Simulation summary

r²SCAN+rVV10 gives the (100) surface of α-LiFeO2-type lithium indium oxide a surface energy σ of 1.06 J m⁻². r2SCAN meta-GGA predicts that the (0001) surface of Ta4Nb2W3 in P-3m1 has a surface energy σ of 3.10 J m⁻². r2SCAN meta-GGA predicts that the (112) surface of AgAl2 in I4/mcm has a surface energy σ of 0.70 J m⁻². r²SCAN+D4 predicts that the (023) surface of AgHgBr3 in P21/m (remark: perhaps lowered by a distortion) has a surface energy σ of 0.24 J m⁻².